First-principles data

compound & case & theory & remark & binding energy (positive if bound) relative to 2 separate atoms of interstitial H 0.4 Å into the monolayer MoS2 (Fermi level at the VBM of monolayer MoS2) [eV] & binding energy (positive if bound) relative to 2 separate atoms of interstitial H 0.4 Å into the monolayer MoS2 (Fermi level at mid-gap of monolayer MoS2) [eV] \\
\hline
V_S + 2H defect close to the a-SiO$_2$/1L-MoS$_2$ interface & 1.5 Å from interface 1, on the MoS$_2$ monolayer side & HSE06+D3(BJ) & one site in one model; not checked against measurements & 1.03 & 2.03 \\